hydroxylated α-Al2O3(0001), with 5.1 terminal OH and 5.1 bridging OH per nm², O atom (bonded to H and C, and to Al of the surface; donating an H bond to O) of intact adsorbed EtOH, coverage 0.73 per nm² / r2SCAN on r2SCAN+rVV10 geometries (remark: a bond of the surface opens) / Bader charge on O in the ground state: -1.31 e / Bader atomic charge q(O) in the core-hole final state, hole charge counted: -0.81 e / increase in the adsorbate's Bader electron population with the core hole (an overestimate of the charge transfer): 0.15
SiO2(101) (α-cristobalite, single SiOH: 4.9 nm⁻²), O atom (in C7H9MgO3; bonded to 2 O) of the adsorbed product of the step O-Mg(EtCp)* + O3 → O-Mg(EtCpO3)* (earlier: Mg(EtCp)2 binds at O-H and loses EtCp as EtCpH), coverage 0.61 per nm² / r2SCAN on r2SCAN+rVV10 geometries (remark: the product may have lower forms; less sure, as electrons probably drifted into a level that the hole pulls down) / Bader atomic charge q(O) in the core-hole final state, hole charge counted: 0.01 e / increase in the adsorbate's Bader electron population with the core hole (an overestimate of the charge transfer): 0.08
monoclinic hafnium(IV) oxide (P2_1/c), C_O–Ta_Hf, charge +3, on the O site with 3 Hf at 2.04 to 2.14 Å / r²SCAN / ⟨q_Bader⟩ over 2 O atoms at 4.1 Å from the defect centre: -1.32 e / Hf Bader charge (one atom, 4.2 Å from the defect center): 2.65 e
rutile germanium(IV) oxide (P4_2/mnm), V_O–H_i, charge +1, atom: O with 3 Ge at 1.79 to 1.88 Å, 3.9 Å from the defect / r²SCAN (remark: the H fills the vacancy) / ground-state Bader charge of O: -1.31 e / shift in the QTAIM atomic charge of O from its value in the defect-free crystal: -0.02 e
m-HfO2(010) between two W(110) contacts (5.6 extra O/nm²), O atom (bonded to 3 Hf at 2.02 to 2.12 Å; 2.2 Å from the defect's centre; 3.8 Å into the monoclinic HfO2(010) from the electrode's outer plane) at an O vacancy (1.9 Å into the monoclinic HfO2(010) from the electrode's outer plane) in a stack / r²SCAN (remark: one small model of the interface) / Bader charge on O in the ground state: -1.36 e / on-site electron population difference, core-hole state minus ground state, in bands within ~1 eV of E_F: 0.00
monoclinic ZrO2 (P21/c), Cl on O's site next to Y on Zr's site, charge 0, on the O site with 3 Zr at 2.05 to 2.16 Å / r²SCAN / O Bader charge (one atom, 4.9 Å from the defect center): -1.34 e
β-gallium sesquioxide, Ca_Ga–H_i, charge 0, on the Ga site with 6 O at 1.94 to 2.07 Å / r²SCAN / O Bader charge (one atom, 3.0 Å from the defect center): -1.32 e / ⟨q_Bader⟩ over 3 O atoms at 3.1 Å from the defect centre: -1.31 e / Ga Bader charge (one atom, 3.3 Å from the defect center): 1.90 e / O Bader charge (one atom, 3.4 Å from the defect center): -1.31 e / O Bader charge (one atom, 3.5 Å from the defect center): -1.30 e / Ga Bader charge (one atom, 3.6 Å from the defect center): 1.99 e
one oxygen atom introduced into the amorphous WSi2 structure, in one cell, at the highest saddle of the easiest endless path, with nearby atoms Si 1.71, Si 1.97, W 2.24 Å away / r²SCAN (remark: a learned potential made the glass) / O net atomic charge (Bader partitioning): -1.60 e / approximate V̄_O per atom: 6.6 Å3 / largest single-atom displacement in the host matrix (species: Si): 1.49 Å